monoclinic LiPb2YSe4 [P2/m] by r2SCAN+rVV10 shifted to the HSE06 gap => calculated onset above band gap 0.82 eV, onset of direct absorption at 10 per μm 2.81 eV, direct absorption at 589 nm 0.35 per μm, efficiency of an ideal solar cell 0.5 μm thick by direct absorption 12.8 %
tetragonal Cu2InGaSe4 [I-4] by r2SCAN shifted to the HSE06 gap => calculated onset above band gap 0.03 eV, onset of direct absorption at 10 per μm 2.29 eV, direct absorption at 589 nm 8.2 per μm, efficiency of an ideal solar cell 0.5 μm thick by direct absorption 31.5 %
tetragonal SrBe2AsP [I4mm] by r2SCAN shifted to the HSE06 gap => calculated onset above band gap 0.13 eV, onset of direct absorption at 10 per μm 3.02 eV, direct absorption at 589 nm 4.7 per μm, efficiency of an ideal solar cell 0.5 μm thick by direct absorption 29.0 %
tetragonal Ca2PoF2 [I4/mmm] by r2SCAN shifted to the HSE06 gap => calculated onset above band gap 0.98 eV, onset of direct absorption at 10 per μm 3.07 eV, direct absorption at 589 nm 0.00 per μm, efficiency of an ideal solar cell 0.5 μm thick by direct absorption 4.1 %